{"formula": "ScAuAg", "case": "slab model of the (110) surface, approx. thickness 7 Å, Cd instead of the outermost Ag", "xc": "HSE06", "computed Eg [eV]": 0.0}
{"formula": "Sn2Si7C(11-20) surface", "sg": "R3m, no. 160", "case": "7.7-Å-thick slab", "xc": "HSE06", "computed Eg [eV]": 0.0}
{"formula": "Pd3NiZn2(010) surface", "sg": "Cmmm, no. 65", "case": "12.7-Å-thick slab", "xc": "HISS", "computed Eg [eV]": 0.0}
{"formula": "AcOCl", "sg": "P4/nmm, no. 129", "xc": "RS-DDH", "computed Eg [eV]": 6.6}
{"formula": "BaNiGe(001) surface", "sg": "Cmce, no. 64", "case": "11.6-Å-thick slab", "xc": "HSE06", "computed Eg [eV]": 0.0}
{"formula": "Pd4NiAl5(110) surface", "sg": "P4/mmm, no. 123", "case": "6.3-Å-thick slab", "xc": "HSE06", "computed Eg [eV]": 0.0}
{"formula": "BaSrPtSi", "case": "slab model of the (11-20) surface, thickness t ≈ 11 Å (ordered-cell indices)", "xc": "HISS+SOC", "computed Eg [eV]": 0.0}
{"formula": "Ta2Ni3PdAu2", "sg": "C222, no. 21", "xc": "r2SCAN", "computed Eg [eV]": 0.0}
{"formula": "Be2AsN3", "sg": "Cmc2_1, no. 36", "xc": "HSE06", "computed Eg [eV]": 5.1}
{"formula": "La6PAs5", "sg": "C2/m", "case": "(010) surface, 6.5 Å film", "xc": "HSE06", "computed Eg [eV]": 0.0}
{"formula": "MnGeTe3", "sg": "R-3", "case": "sheet, 1 layer", "xc": "HSE06", "computed Eg [eV]": 0.0}
{"formula": "ZrPd5In4", "sg": "P4/mmm", "case": "(101) surface, 13.0 Å film", "xc": "HSE06", "computed Eg [eV]": 0.0}
{"formula": "Ni2AuCuPb4", "sg": "P2/m", "xc": "HSE06", "computed Eg [eV]": 0.0}
{"formula": "Ta3Pd2", "sg": "I4/mmm, no. 139", "xc": "PBEsol", "remark": "doubtful: it relaxed to a cell whose proportions differ from the given one's by over 8%", "computed Eg [eV]": 0.0}
{"formula": "PrGeSi", "sg": "Imma", "xc": "PBEsol+U", "computed Eg [eV]": 0.0}
{"formula": "Sc2ZnAl3", "sg": "P63/mmc", "case": "(10-10) surface, 4.6 Å film", "xc": "HSE06", "computed Eg [eV]": 0.0}
{"formula": "Nb5Al", "sg": "Cmmm, no. 65", "xc": "LDA", "computed Eg [eV]": 0.0}
{"formula": "RuCoNi2(11-20) surface", "sg": "P-6m2, no. 187", "case": "3.8-Å-thick slab", "xc": "HISS", "computed Eg [eV]": 0.0}
{"formula": "Ca2RhAgN", "sg": "P4/mmm", "xc": "r2SCAN", "computed Eg [eV]": 0.0}
{"formula": "Ni2Si(100) surface", "sg": "P4/nmm, no. 129", "case": "8.5-Å-thick slab", "xc": "r2SCAN+rVV10", "computed Eg [eV]": 0.0, "experiment": "bulk Ni2Si (Pnma): band gap 0 eV (metallic, no gap)"}
{"formula": "ZrCd3", "sg": "Pm-3m, no. 221", "xc": "HSE06", "computed Eg [eV]": 0.0}
{"formula": "PtZn3(100) surface", "sg": "I4/mmm, no. 139", "case": "5.7-Å-thick slab", "xc": "HSE06", "computed Eg [eV]": 0.0}
{"formula": "PdPtSn4", "sg": "P4/mmm, no. 123", "xc": "HSE06", "computed Eg [eV]": 0.0}
{"formula": "CdZn4S3Se2", "sg": "I-4m2, no. 119", "xc": "r2SCAN", "computed Eg [eV]": 1.9}
{"formula": "SnO2(001) surface", "sg": "Fd-3m, no. 227", "case": "6.7-Å-thick slab", "xc": "r2SCAN", "computed Eg [eV]": 1.6, "experiment": "bulk SnO2 (P42/mnm): band gap 3.64 eV"}
{"formula": "chalcopyrite CuBSe2(110) surface", "sg": "I-42d, no. 122", "case": "9.3-Å-thick slab", "xc": "HSE06", "computed Eg [eV]": 2.2}
{"formula": "TaMo5", "sg": "C2/m, no. 12", "xc": "HSE06", "computed Eg [eV]": 0.0}
{"formula": "LaIr4Ge6(001) surface", "sg": "I-42m, no. 121", "case": "4.5-Å-thick slab", "xc": "HSE06", "computed Eg [eV]": 0.0}
{"formula": "YNi2CuGa4", "sg": "R-3m", "case": "(10-10) surface, 4.7 Å film", "xc": "r2SCAN", "computed Eg [eV]": 0.0}
{"formula": "Mg4ScZn5", "sg": "P4/mmm, no. 123", "xc": "LDA", "computed Eg [eV]": 0.0}
{"formula": "MgCdTe2(010) surface", "sg": "C2/m, no. 12", "case": "6.3-Å-thick slab", "xc": "PBEsol", "computed Eg [eV]": 0.0}
{"formula": "pyrite PdN2(001) surface", "case": "9.7-Å-thick slab", "xc": "HISS", "computed Eg [eV]": 0.7}